First-principles data

Within r2SCAN+rVV10, CsRbAu4P2 [I-4m2] is found to have a m_e* (DOS) of 0.62 mₑ, an effective density of states in the conduction band at 300 K of 1.2e+19 cm⁻³, an E_CB2 − E_CB1 of 0.16 eV, a m_h* of 0.65 mₑ, a hole density-of-states effective mass of 1.9 mₑ and a N_v at 300 K of 6.6e+19 cm⁻³. RuAl2 [I4/mmm] was studied in DFT (r2SCAN), where its stiffness matrix element C11 equals 330 GPa, its stiffness matrix element C12 equals 113 GPa, its stiffness matrix element C13 equals 119 GPa, its stiffness matrix element C33 equals 302 GPa, its stiffness matrix element C44 equals 184 GPa and its stiffness matrix element C66 equals 147 GPa. Cu2TiSn [P4/mmm] was studied in DFT (r2SCAN), where its formation energy equals -0.12 eV/atom. SrV2O2F8 [C2/m] was studied in hybrid DFT (HSE06), where its calculated bandgap equals 5.27 eV.